First-principles data

At the ωB97M-V//ωB97X-D3(BJ) level, the gas-phase ligand exchange Pt(CH3)2(cod) + BH3 → PtH(CH3)(cod) + BH2CH3 (cod: 1,5-cyclooctadiene) shows an Eckart-barrier tunneling enhancement factor at the highest saddle point at 100 °C of 1, an Eckart-barrier tunneling enhancement factor at the highest saddle point at 200 °C of 1, an Eckart-barrier tunneling enhancement factor at the highest saddle point at 300 °C of 1 and an Eckart-barrier tunneling enhancement factor at the highest saddle point at 400 °C of 1. At the r²SCAN-D4//ωB97X-D3(BJ) level, the reactant complex of the gas-phase reaction MoOF4 + cyclo[NHSiH2NHSiH2] → MoO(cyclo[NSiH2NHSiH2])F3 + HF (singlet; second reactant: a molecular model of a silazane ring of two Si; surface modeled: silicon nitride) (remark: not checked against measurements; a structure keeps a stray imaginary mode) shows a H − H(separated reactants) at 298 K of -75.0 kJ mol⁻¹. According to unimolecular rate theory on CCSD(T)//PBE0-D3(BJ), gaseous CHCCHCHCHO (10 Pa in 100 Pa of N2) (remark: the same calculation in ωB97M-V missed its lab check on main-group rates; faster routes may be missing) has a decadic logarithm of the maximum total rate coefficient for single-step unimolecular decomposition in s⁻¹ at 100 °C of -32.8, a decadic logarithm of the maximum total rate coefficient for single-step unimolecular decomposition in s⁻¹ at 200 °C of -22.2, a decadic logarithm of the maximum total rate coefficient for single-step unimolecular decomposition in s⁻¹ at 300 °C of -15.3, a decadic logarithm of the maximum total rate coefficient for single-step unimolecular decomposition in s⁻¹ at 400 °C of -10.5 and a lower-limit temperature for total one-step unimolecular decomposition at 0.01 s⁻¹ of 690 °C. According to r²SCAN+rVV10, the reaction HfI4 → HfI3* + I* at a full inhibitor layer of pyridine (bound by pyridine → C5H4N* + ½ H2; 4.7 per nm²), less one molecule per cell, on bare W(110) (1.48 nm² cell) (remark: not checked against measurements; the inhibitors move aside, over an unknown barrier) has a reaction energy before product desorption, relative to the separated reactants of -3.10 eV. At the PBEsol ΔSCF on r²SCAN+rVV10 geometries level, an N atom (bonded to 2 C, and to Rh of the surface) of intact adsorbed pyridine on bare Rh(111) surface (at a coverage of 1.01/nm²) (remark: its lab check passed, but had no case like this) shows a N 1s BE (vs. E$_{F}$, one-point calibration to experiment) of 397.91 eV. At the DD-PBE0 on r²SCAN geometries level, interstitial Rb in a-SiN:H with 20 at.% H (E$_{F}$ − E$_{VBM}$ = E$_{g}$/2) (remark: not checked against measurements; the glass is a bond-switching model; the guest binds to a flaw of the glass in some cells) shows a most stable charge state of 1 e. According to RPBE//r²SCAN+rVV10, the etch step (*O)2SiF2 + H2S(g) → (*O)SiF2(SH) + *OH (H2S breaking the Si-O back bond; once the site has reacted with 1 HF) on α-cristobalite SiO$_{2}$(101) surface with 4.9 single silanols/nm² (1.63 nm² slab model) (remark: not checked against measurements) has a reactant adsorption energy (negative if bound) of -0.16 eV, a product energy relative to the separated reactants of 0.94 eV and a relative energy of the product at the best site found (separated reactants as zero) of 0.49 eV. At the RPBE on r²SCAN geometries level, Sn_Ti substitutional defect in amorphous Ti$_{42}$C$_{17}$N$_{41}$ (site-averaged) (remark: not checked against measurements; a learned potential made the glass; some hops differ from the host atom's; sites were chosen for an easy hop of the host's atom) shows a solute–vacancy binding energy for an adjacent Ti vacancy (positive = attraction) of 0.75 eV. According to r²SCAN+rVV10//rev-vdW-DF2, the reaction cyclo[CH(O)CHCHCHCH]* + O* → cyclo[CCHCH(O)CHCH]* + OH* on Mo(321) (remark: the same calculation in rev-vdW-DF2 missed its lab check) has an energy barrier measured from the isolated adsorbed reactants of 1.57 eV. At the HSE06 level, a complex of the H interstitial and the H interstitial (H$_{i}$–H$_{i}$) in zircon-type O$_{4}$SiZr (lowest-energy configuration for each charge state) (remark: the pair may not be bound; not checked against measurements) shows a lowest principal value of the defect elastic dipole, q = -2, Fermi energy at the valence-band maximum (expansion positive) of 5.0 eV, a middle of the three eigenvalues of the elastic dipole P, charge state q = -2, Fermi level pinned at the VBM, P > 0 for expansion of 11.2 eV and a maximum eigenvalue of the elastic dipole tensor P$_{ij}$ for q = -2 and E$_{F}$ = E$_{VBM}$ (positive = expansive) of 14.8 eV. At the PBEsol + Landauer transport level, interstitial F at the Σ5 (210)[001] symmetric tilt grain boundary in CsCl-type RuAl (0.84 solute atoms per nm²) (remark: the same calculation in r2SCAN missed its lab check on pure metals' clean boundaries; may not be converged; the boundary changed form in its last relaxation) shows an excess specific resistance relative to the clean boundary of 0.070 fΩ m², an AR of 1.76 fΩ m², a R̄ of 70.2 % and a Landauer conductance divided by cross-sectional area of 0.3980 ×10¹⁵ S/m². At the CCSD(T)//ωB97X-D3(BJ) level, gaseous ZrClI (name: chloroiodozirconium) (remark: not a one-electron transition, so may not be a spectrum's first strong band) shows an ionization energy without geometry relaxation of 7.43 eV. At the r²SCAN on HSE06 geometries level, Ru on Hf's site in monoclinic HfO2 (P21/c) (charge +2, spin 1, about C1 symmetry, nucleus: O with 1 Ru at 2.11 Å, 3 Hf at 2.21 to 2.29 Å and 2 O at 2.38 to 2.39 Å, 2.11 Å from the atom with the most spin) shows a nuclear quadrupole coupling constant of ¹⁷O of -6.77 MHz and a Voronoi spin population of the atom of -0.025 electrons. According to CCSD(T)//ωB97X-D3(BJ), the gas-phase dissociation PbS → Pb + S (remark: not checked against measurements; an atom's spin-orbit lowering may be too small) has a dissociation energy at 0 K of 3.81 eV. At the r²SCAN+rVV10 level, TiO$_{2}$ (brookite, 1 Ge in place of Ti per 16 f.u. cell) (P1, fully optimized at zero pressure) (remark: not checked against measurements; the brookite cell's phonons weren't tested) shows a smallest lattice constant of 5.121 angstrom, an intermediate lattice parameter of 5.427 angstrom, a lattice constant along the longest crystallographic axis of 9.143 angstrom, a V$_{f}$.u. of 31.76 Å^3 and a maximum atomic displacement from ideal positions of 0.08 angstrom. According to scalar-relativistic Hartree-Fock, the isolated neutral Cl–Mn diatomic system (lowest state found, head-on (180° c.m. scattering), c.m. energies) (remark: not checked against measurements) has a distance of closest approach at 1 eV of 1.734 angstrom, a distance of closest approach at 3 eV of 1.655 angstrom, a distance of closest approach at 10 eV of 1.481 angstrom, a distance of closest approach at 30 eV of 1.221 angstrom, a distance of closest approach at 100 eV of 0.922 angstrom and a distance of closest approach at 300 eV of 0.699 angstrom. According to RPBE, In-doped Ru(0001) with 0.25 ML In substituted in the surface layer (remark: the added element's arrangement is assumed) has an E$_{vac}$ − E$_{F}$ of 4.40 eV. According to HSE06 ΔSCF, an O atom (bonded to 2 Si at 1.61 to 1.71 Å with an angle of 130°; 2.7 Å from the defect's centre; 1.4 Å into the amorphous SiO2 from the interface) at interstitial H (charge -1; at the interface) in a stack of SiO2 on Si0.75Ge0.25(110) strained to Si (remark: atoms' shifts narrowly missed their lab check; one small model of the interface) has an O 1s chemical shift from the average binding energy in the bulk-like region of the amorphous SiO$_{2}$ in the absence of the defect of -1.81 eV. According to rev-vdW-DF2//r²SCAN+rVV10, the reaction Hf(OtBu)4 → Hf(OtBu)3* + OtBu* (Hf(OtBu)4 = tetrakis(tert-butoxo)hafnium) at a full inhibitor layer of ethanol (bound by EtOH → C2H5O* + ½ H2; 4.7 per nm²) on bare Cu(111) (1.48 nm² cell) (remark: not checked against measurements; the inhibitors move aside, over an unknown barrier) has a transition-state energy relative to the separated reactants of 2.62 eV, an activation barrier from the adsorbed state of 3.35 eV, a ΔE$_{TS}$ = E$_{TS}$(with inhibitor) − E$_{TS}$(without inhibitor), best site on each surface of 2.97 eV and a reaction energy before product desorption, relative to the separated reactants of 2.42 eV. At the ωB97M(2)//PBE0-D3(BJ) level, the gas-phase reaction Ti(NMe2)4 + H2S → Ti(NMe2)3(SH) + HNMe2 (remark: not checked against measurements) shows a reaction enthalpy ΔH$_{r}$ at T = 298 K of -40.0 kJ mol⁻¹. According to scalar-relativistic r²SCAN, the isolated neutral Al–Ag diatomic system (most stable electronic state found) has a highest occupied orbital eigenvalue ε$_{H}$ at 1.1 Å of -4.40 eV, a highest occupied orbital eigenvalue ε$_{H}$ at 1.2 Å of -4.14 eV, a highest occupied orbital eigenvalue ε$_{H}$ at 1.3 Å of -3.97 eV, a highest occupied orbital eigenvalue ε$_{H}$ at 1.4 Å of -3.85 eV, a highest occupied orbital eigenvalue ε$_{H}$ at 1.5 Å of -4.14 eV and a highest occupied orbital eigenvalue ε$_{H}$ at 1.6 Å of -4.20 eV. At the harmonic transition-state theory on optB88-vdW//rev-vdW-DF2 level, the reaction HI* → H* + I* on Sc/Si-terminated ScSi(010) (axes c < a < b) (remark: the same calculation in rev-vdW-DF2 missed its lab check on barriers; the program warned about an electronic state; the saddle is mainly another motion than the bond's breaking) shows a log10 of the reverse rate constant in s⁻¹ at 300 °C, per site at unit coverages of -9.4. According to r²SCAN-D4//ωB97X-D3(BJ), the gas-phase dissociative electron attachment e⁻ + PdCl2(PMe3) → PdCl(PMe3)⁻ + Cl (remark: not checked against measurements) has a 0 K thermochemical limit for the reaction of 1.21 eV. At the ωB97M-V//ωB97X-D3(BJ) level, the gas-phase ion-pair formation e⁻ + Rh(hfac)(C2H4)2 → Rh(hfac)(C2H4)⁻ + C2H4⁺ + e⁻ (hfac: hexafluoroacetylacetonato) (remark: not checked against measurements) shows a 0 K thermochemical limit for the reaction of 10.09 eV. According to B2GP-PLYP-D3(BJ)//ωB97X-D3(BJ), the gas-phase dissociative ionization e⁻ + SnH2F → SnH2 + F⁺ + 2 e⁻ (remark: not checked against measurements) has a 0 K thermochemical limit for the reaction of 21.20 eV. At the r²SCAN+rVV10 level, wurtzite GaN co-doped with Zn (8.33% of cation sites) and Si (8.33% of cation sites) (zero stress, one Ga$_{40}$Zn$_{4}$Si$_{4}$N$_{48}$ special quasirandom structure (SQS)) shows an effective coordination of N atoms of 3.8 and an average bond distance of N to its bonded neighbors of 1.922 angstrom. At the LDA level, polar orthorhombic (Pca21) Hf0.5Zr0.5O2 with Sc on 6.25% of the cation sites and compensating vacancies on 1.56% of the O sites ((001) film at -3% biaxial strain, one quasi-random Hf15Zr15Sc2O63 cell, uniform polarization reversal through the tetragonal structure) (remark: not checked against measurements) shows a polarization reversal barrier of 38.4 meV per formula unit, a ΔE(reversed − initial), same dopant site occupancy of 6.7 meV per formula unit and a half the switched polarization along c of 59.8 μC/cm². At the r²SCAN+rVV10 level, a free-standing (101) film of 6 cation layers cut from tetragonal (P42/nmc) HfO2 (indexed on a 3.6 × 3.6 × 5.2 Å cell, bare, doped with 1 La for Hf and 1 F for O per 45 Å² cell, dopants in the middle layers) (remark: not checked against measurements; the doped film is only metastable; the k-mesh can miss a band edge) shows an ionisation energy I measured to the upper of the slab's two vacuum levels of 7.31 eV, an ionisation energy on the lower-vacuum-level side of 7.02 eV, an electron affinity (E$_{vac}$ − E$_{C}$), higher-E$_{vac}$ face of 2.82 eV, a lower-vacuum-level-side electron affinity of 2.53 eV and a theoretical bandgap energy (counting any surface states) of 4.50 eV. At the rev-vdW-DF2//r²SCAN+rVV10 level, the etch step *TiF + *O + HF(g) + HF(g) → *TiF-F + *O-H + HF(g) (HF splitting its H-F bond over TiF and O, with a second HF as the proton's relay) on fluorinated rutile TiO$_{2}$(110) surface with 5.2 terminal and 5.2 bridging F atoms per nm² (A = 1.15 nm² per surface cell) (remark: not checked against measurements; a better way to the gas may need less; sensitive to the slab's thickness; the surface is metastable, as it has a lower form) shows a max_(i<j) (E$_{j}$ − E$_{i}$) along the reaction path, including desorption of 1.28 eV. At the HSE06 on r²SCAN geometries level, an In atom (bonded to 6 O at 2.04 to 2.30 Å) in amorphous indium gallium zinc oxide with an atomic ratio of In:Ga:Zn = 1:1:2 (quenched sample no. 2, free of defects) (remark: such values missed their lab check, which had only other elements; a learned potential made the glass) shows a ¹¹⁵In NQCC (C_Q) of -317 MHz. At the PBE0-D3(BJ) on r²SCAN+rVV10 geometries level, one Xe atom in amorphous SiC:H with a hydrogen content of 42 at.% (simulation cell Si$_{40}$C$_{44}$H$_{60}$) (at the bottleneck of one cell, in a ring of 10 Si and 10 C atoms, centered 1.31 Å from the nearest atom of the unperturbed glass, shortest contact Xe–H 2.27 Å) (remark: not checked against measurements; the glass is a bond-switching model) shows a permeation activation energy E$_{P}$ (maximum along the most favorable pathway through the glass, measured from the free gas) of 3.33 eV and a migration barrier from the lowest-energy site to the highest saddle point on the most favorable path through the glass of 3.80 eV. At the PBE0-D3(BJ)//ωB97X-D3(BJ) level, the gas-phase dissociative electron attachment e⁻ + SnH3(SiMe3) → SnH3 + SiMe3⁻ (remark: not checked against measurements) shows a 0 K thermochemical limit for the reaction of 2.16 eV.